Computed values

HSE06+SOC run on interface of AlGaN (50% Al) with AlGaN (6.25% Al), coherently strained to (10−10)-oriented GaN finished: electron barrier from the first layer into the second = -0.440 eV, theoretical first layer's gap = 3.979 eV, theoretical second layer's gap = 3.323 eV
a dielectric-dependent hybrid+SOC run on interface of Na0.5Ag0.5SbO3 with strontium titanate, coherently strained to (001)-oriented SrTiO3 (remark: this method failed a lab check: barrier for electrons) finished: electron barrier from the first layer into the second = 1.687 eV